DFT results

Crystal, Symmetry, Method, net magnetic moment μ [Bohr magnetons per atom]
strontium protactinium neptunium sulfide Sr₂PaNpS₆, P2₁/c, r²SCAN+rVV10, 0.40
sodium lithium neptunium oxide Na₂LiNpO₄, P2/m, DFT (r2SCAN), 0.25
potassium indium plutonium chloride KIn₂PuCl₆, R3, r²SCAN+rVV10, 0.00
Sr₇CaCo₃Fe₅O₂₄, Cm, r²SCAN+U, 0.73
intermetallic Sc₂Ni₉Sn, P4/mmm, DFT (r2SCAN), 0.11
Li₄Co₃V(PO₄)₄, Pm, r²SCAN+U, 0.00
intermetallic Ta₆Mn₇, R3̄m, DFT (r2SCAN), 0.00
CrMnCo4, C2/m, DFT (r2SCAN), 1.08
copper ruthenium oxide Cu₂RuO₅, P4mm, r²SCAN+rVV10, 0.00
silver chromium telluride AgCrTe₄, P2/m, r²SCAN+rVV10, 0.00
strontium rhodium oxide Sr₂RhO₅, Pnma, DFT (r2SCAN), 0.00
Sc10In3Bi3, P-62m, DFT (r2SCAN), 0.08
intermetallic Nb₄CoRh₅, P1̄, DFT (r2SCAN), 0.00
intermetallic Zr₃FeZn, Fmmm, DFT (r2SCAN), 0.00
intermetallic Ba₆NiPt, P3̄1c, DFT (r2SCAN), 0.03
C13H11CuN3O6, P-1, r²SCAN+rVV10, 0.03
MgAlCrO4, Imma, r²SCAN+U, 0.00
intermetallic Cr₅Ni₅Rh₂, C2/m, DFT (r2SCAN), 0.00
rubidium lanthanum mercury fluoride Rb₂LaHgF₈, P1̄, DFT (r2SCAN), 0.08
scandium hafnium tungsten oxide ScHfWO₆, P4₂nm, r²SCAN+U, 0.00
Y2FePt3Si4, P-4m2, DFT (r2SCAN), 0.00
Y₄BBr₆, C2/c, r²SCAN+rVV10, 0.03
Hf3Ag4, I4/mmm, DFT (r2SCAN), 0.00
BaSr2TcO6, Pc, DFT (r2SCAN), 0.10
CsMgFe2I8, P1, r²SCAN+U+rVV10, 0.00
intermetallic Zr₄NbPd₃, P4/mmm, DFT (r2SCAN), 0.00
intermetallic La₆Co₂Ru, C2/m, DFT (r2SCAN), 0.00
AcGeMoO₆, P312, r²SCAN+U, 0.00
zirconium gold carbide Zr₄AuC₃, P6₃/mmc, DFT (r2SCAN), 0.06
lanthanum aluminum silicide La₂Al₂Si, Cmcm, DFT (r2SCAN), 0.11
potassium platinum protactinium selenide KPtPaSe₃, Cmcm, r²SCAN+rVV10, 0.00
Ba₂Cu(BO₃)₂, C2/m, DFT (r2SCAN), 0.00